First-principles data

Task: estimate the DFT-r2SCAN result for tetragonal rubidium hydrosulfide (space group I4/m) (remark: doubtful: two programs disagree under PBEsol).
Answer: optical anisotropy Δn (n_e − n_o) -0.060

Task: estimate the DFT-PBEsol result for hexagonal Ba7O8Sr (space group P-6m2).
Answer: optical anisotropy Δn (n_e − n_o) 0.056

Task: estimate the DFT-PBEsol result for rhombohedral Al4AsP3 (space group R3m).
Answer: optical anisotropy Δn (n_e − n_o) -0.002

Q: What does DFT-PBEsol give for trigonal Al6AsP5 (space group P3m1)?
A: The optical anisotropy Δn (n_e − n_o) is -0.002.

Q: What does DFT-PBEsol give for tetragonal Al4N5Sc (space group I-4m2)?
A: The optical anisotropy Δn (n_e − n_o) is 0.015.

Q: What does DFT-PBEsol give for cubic indium(I) bromide (space group Fm-3m)?
A: The optical anisotropy Δn (n_e − n_o) is 0.000.

Q: What does DFT-PBEsol give for InHCl (space group I4/mmm) (remark: doubtful: two programs disagree under PBEsol)?
A: The optical anisotropy Δn (n_e − n_o) is -0.190.

Q: What does DFT-PBEsol give for tetragonal Ca4GeS5 (space group I4)?
A: The optical anisotropy Δn (n_e − n_o) is 0.104.

Q: What does DFT-PBEsol give for tetragonal BaCl4Sr (space group P4/mmm) ((1,1) superlattice)?
A: The optical anisotropy Δn (n_e − n_o) is 0.005.

Q: What does AK13 give for half-Heusler HfIrSb?
A: The optical anisotropy Δn (n_e − n_o) is 0.000.

Q: What does DFT-r2SCAN give for cubic Mg4SeTe3 (space group Pm-3m)?
A: The optical anisotropy Δn (n_e − n_o) is 0.000.

Task: estimate the DFT-PBEsol result for Be4Zn4S5Se3 (space group P3m1).
Answer: optical anisotropy Δn (n_e − n_o) 0.022

Q: What does DFT-PBEsol give for tetragonal AlB4N5 (space group I-4m2)?
A: The optical anisotropy Δn (n_e − n_o) is 0.006.

Task: estimate the DFT-PBEsol result for cubic Mg2S4Si (space group Fd-3m).
Answer: optical anisotropy Δn (n_e − n_o) 0.000

Task: estimate the DFT-r2SCAN result for trigonal Cs2F6Pb (space group P-3m1) (pressurized to 3 GPa) (remark: doubtful).
Answer: optical anisotropy Δn (n_e − n_o) -0.025

Task: estimate the DFT-r2SCAN result for trigonal AsBaHMg (space group P3m1) (remark: doubtful: two programs disagree under PBEsol).
Answer: optical anisotropy Δn (n_e − n_o) -0.091

Task: estimate the DFT-PBEsol result for tetragonal Ga2GeMgN4 (space group I-42m) (remark: doubtful: two programs disagree under PBEsol).
Answer: optical anisotropy Δn (n_e − n_o) 0.034

Q: What does DFT-r2SCAN give for trigonal CsF6TiTl (space group P312) (remark: doubtful: two programs disagree under PBEsol)?
A: The optical anisotropy Δn (n_e − n_o) is -0.103.

Q: What does DFT-PBEsol give for rhombohedral calcium hafnate (space group R3c) (remark: doubtful)?
A: The optical anisotropy Δn (n_e − n_o) is -0.038.

Task: estimate the DFT (LDA) result for cubic BrNaO6Ra2 (space group Fm-3m).
Answer: optical anisotropy Δn (n_e − n_o) 0.000

Task: estimate the DFT-PBEsol result for trigonal F6MgZn2 (space group P-31m) (pressurized to 8 GPa) (remark: doubtful: two programs disagree under PBEsol).
Answer: optical anisotropy Δn (n_e − n_o) -0.046

Q: What does DFT-r2SCAN give for trigonal Ba2BrH3 (space group P-3m1) (remark: doubtful: two programs disagree under PBEsol)?
A: The optical anisotropy Δn (n_e − n_o) is -0.093.

Task: estimate the DFT-r2SCAN result for rhombohedral As2BrCa4H (space group R-3m) (remark: doubtful: two programs disagree under PBEsol).
Answer: optical anisotropy Δn (n_e − n_o) -0.114

Task: estimate the DFT-PBEsol result for tetragonal AgMgRbTe2 (space group I-4m2) (-1% uniaxial deformation along [001]) (remark: doubtful: two programs disagree under PBEsol).
Answer: optical anisotropy Δn (n_e − n_o) -0.110

Task: estimate the DFT-PBEsol result for rhombohedral BiCaO6SbTi (space group R3) (remark: doubtful: two programs disagree under PBEsol).
Answer: optical anisotropy Δn (n_e − n_o) -0.194

Q: What does DFT-PBEsol give for LT-GePtTi?
A: The optical anisotropy Δn (n_e − n_o) is 0.000.

Q: What does DFT-PBEsol give for rhombohedral GeMg2O6Sn (space group R3)?
A: The optical anisotropy Δn (n_e − n_o) is -0.101.

Task: estimate the DFT-r2SCAN result for rhombohedral GaPSZn (space group R3m).
Answer: optical anisotropy Δn (n_e − n_o) -0.057

Task: estimate the DFT-r2SCAN result for tetragonal AsO5Ta (space group P4/n) (remark: doubtful: two programs disagree under PBEsol).
Answer: optical anisotropy Δn (n_e − n_o) 0.030

Task: estimate the DFT-PBEsol result for rhombohedral O6Sb2SnSr (space group R3) (remark: doubtful).
Answer: optical anisotropy Δn (n_e − n_o) -0.073

Task: estimate the DFT-PBEsol result for Mg4SiGeO8 (space group P3m1).
Answer: optical anisotropy Δn (n_e − n_o) 0.047

Task: estimate the DFT-PBEsol result for cubic Ba6GeO8 (space group Fm-3m).
Answer: optical anisotropy Δn (n_e − n_o) 0.000